MS2 run on ordered TiSi0.5Ge1.5 [P3m1] (remark: doubtful: it includes the strain energy of another functional's geometry) finished: formation energy = 0.4 eV/atom
WC run on Al2NP [Pmc21], -3% uniaxial strain along [010] finished: E_strained − E_unstrained = 6.594 meV per atom, longitudinal stress in uniaxial tension (+) or compression (−) = -4.641 GPa
WC run on KMg4SbBi2 [P4/mmm], +0.8% axial strain in the [001] direction (remark: without LO-TO splitting) finished: highest Γ-point phonon frequency = 264 1/cm
r²SCAN+rVV10 run on Zr3S5Se [R3] finished: lowest q = 0 optical phonon frequency ν_opt (minus sign if imaginary) = 65.52 1/cm
PET-MAD-S 1.6 (machine-learned potential) run on PtN2 [Pa-3] finished: volume per atom = 9 Å³/atom
HSE06 run on Cu3HfS4 [P-43m] finished: lowest q = 0 optical phonon frequency ν_opt (minus sign if imaginary) = 55.48 1/cm
PBEsol+DMFT run on Hf2MoSiC4 [P3m1], +2.25% uniaxial strain along [1-100], other dimensions held finished: theoretical energy gap = 0.0 eV
r2SCAN run on InSrClBr2 [P2_1/m], +2.4% (001) biaxial strain finished: E_strained − E_unstrained = 2.969 meV per atom, average in-plane normal stress (+ tensile, − compressive) = 0.557 GPa